First-principles data

When CH₂OH(ads) on PF₃-precovered Ru(0001) with a PF₃ areal density of 2.9 × 10^14 cm⁻² (1.02 nm² surface supercell) is calculated with rev-vdW-DF2, the d_min(C–Ru), adsorbate C to surface Ru is 2.14 angstrom, the d_min(H–Ru), adsorbate H to surface Ru is 1.98 angstrom, the d_min(O–Ru), adsorbate O to surface Ru is 2.24 angstrom, the max. C-H bond length (adsorbate) is 1.15 angstrom, the r(C–O) within the adsorbate is 1.47 angstrom and the r(O–H) within the adsorbate is 0.98 angstrom.
When CH2OH adsorbed on Al/Ru-terminated RuAl(110) is calculated with rev-vdW-DF2, the d_min(C–Ru), adsorbate C to surface Ru is 2.12 angstrom, the d_min(C–Al), adsorbate C to surface Al is 2.50 angstrom, the d_min(H–Ru), adsorbate H to surface Ru is 1.86 angstrom, the d_min(O–Al), adsorbate O to surface Al is 2.05 angstrom, the max. C-H bond length (adsorbate) is 1.19 angstrom and the r(C–O) within the adsorbate is 1.51 angstrom.